Calculated properties

Formula & Symmetry & Case & Functional & Remark & Result \\
\hline
hexagonal SiC (4H, P6₃mc) with 1.3×10²¹ Bi atoms/cm³ occupying 2.78% of the C positions & - & neutral dopants periodically arranged on hexagonal sites (4 Si neighbors, symmetry 3m), undoped lattice constants from r2SCAN, SOC omitted & HSE06 on r2SCAN geometries & not checked against measurements; another form is close in energy, and other methods may prefer it; dopant states pin the Fermi level, so the carrier count is an estimate; the valence band edge is ill-defined & calculated mean energy of the minority-spin Bi p level in the gap (above the valence band edge) 0.070 eV; calculated bottom of the minority-spin Bi p level in the gap (above the valence band edge) -0.040 eV; calculated top of the minority-spin Bi p level in the gap (above the valence band edge) 0.110 eV; filling of the minority-spin Bi p level in the gap 100 %; share on Bi of the minority-spin Bi p level in the gap 28 % \\
H-terminated Ge(110) except at the reaction site & - & reaction AsH2C(CH3)3(g) → AsHC(CH3)3* + H* (dissociative adsorption) at two bonded surface atoms (bare Ge and bare Ge), 1.36 nm² supercell & RPBE//r2SCAN+rVV10 & not checked against measurements & adsorption energy before reaction (negative if bound) -0.04 eV; reaction energy (from the separated reactants to the product) -0.43 eV \\
Ru & Fm-3m & Ca_Ru at the (111) intrinsic stacking fault & r2SCAN (VASP) & this method missed its lab check; the reference site may not be converged & change in the fault energy per 1% of sites (estimated for a dilute random solution) 28.0 mJ/m² \\
Zn/Mo co-doped rocksalt GaN with 12.5% Zn and 4.17% Mo on the cation sites & - & zero pressure, one Ga40Zn6Mo2N48 SQS & r2SCAN+rVV10 & - & effective coordination number of Ga 5.8; mean bond length of Ga 2.103 Å; effective coordination number of Zn 5.8; mean bond length of Zn 2.181 Å; effective coordination number of Mo 4.6; mean bond length of Mo 1.962 Å \\
hydroxylated monoclinic HfO2(-111), with 2.3 terminal OH and 2.3 bridging OH per nm² & - & C atom (in C6H18HfN3; bonded to 3 H and N; one of 6 alike) of reacted Hf(NMe2)4 (split into C6H18HfN3 (on Hf and O) and C2H7N (with H from the slab, with no bond to the surface)), coverage 0.76 per nm² & r2SCAN+rVV10 & other products may be lower & shortest bond length C-H 1.09 Å; longest bond length C-H 1.10 Å; bond length C-N 1.45 Å; height above the adsorbate-free surface's top heavy atom 4.0 Å \\
Al1 N1 & P63mc & (10-10) IDB*, p-type, carrier concentration 2×10²⁰ cm⁻³ & PBEsol on r2SCAN geometries & not checked against measurements & fault energy 249 mJ/m² \\
Ru substituting for Al at the Σ5 (210)[001] symmetric tilt grain boundary in L1_2-Al3Sc & - & segregation site: most open Al, boundary area per solute atom = 1.12 nm² & r²SCAN & not checked against measurements & segregation energy from a substitutional site in bulk Al3Sc (negative if bound) -0.97 eV \\
OH-terminated amorphous SiO2 (4.1 OH nm⁻²) & - & reaction [C2H3O2]* + HfI4 → I* + [C2H3O2]HfI3 at a full inhibitor layer of acetic acid (bound by AcOH + OH* → C2H3O2* + H2O; 3.4 per nm²), surface cell area 1.45 nm² & optB88-vdW//r2SCAN+rVV10 & not checked against measurements; one patch of a glass that a learned potential made; the slab has a lower form & transition-state energy (relative to the separated reactants) 0.31 eV; activation barrier (from the adsorbed state) 1.80 eV; reaction energy (from the separated reactants to the adsorbed products) -0.77 eV; reaction energy (from the separated reactants to the separated products) 0.28 eV \\
GaAs(100)-(2×2), ending in As-S pairs & - & - & r2SCAN+rVV10 & a thin slab's edges, which may be those of its other face & valence band maximum relative to the vacuum level -5.52 eV; conduction band minimum relative to the vacuum level -4.26 eV \\
diamond cubic Si & Fd-3m & Au on Si's site next to Sb on Si's site, net spin 1 μB at charge +1 and 2 μB at charge 0 & r²SCAN & the spin is unsure; such energies were too low in their lab check & vertical emission energy if radiative (electron capture at charge +1) 0.54 eV; vertical photoionization energy (electron release from charge 0) 0.68 eV; vertical emission energy if radiative (hole capture at charge 0) 0.09 eV; vertical photoionization energy (hole release from charge +1) 0.23 eV \\
gaseous Ti(NHMe)(OMe)3⁺ & - & doublet, cation of: trimethoxo(methylamido)titanium & ωB97X-D3(BJ) & - & Hirshfeld charge on the Ti atom 0.71 e; Hirshfeld charge on the methylamido ligand 0.42 e; Hirshfeld charge on each methoxo ligand -0.05 e; Hirshfeld spin population on the Ti atom 0.01; Hirshfeld spin population on the methylamido ligand 0.94; Hirshfeld spin population on each methoxo ligand 0.03 \\
substitutional N at a site 4.5 Å below the Ti(0001) surface & - & N moves off-site on relaxation & BEEF-vdW on rescaled rev-vdW-DF2 geometries & the same calculation in rev-vdW-DF2 missed its lab check on pure metals; magnetic, but relaxed without spin & substitution energy (N taken from gaseous NH3 minus 3/2 H2, Ti returned to solid Ti) -0.23 eV \\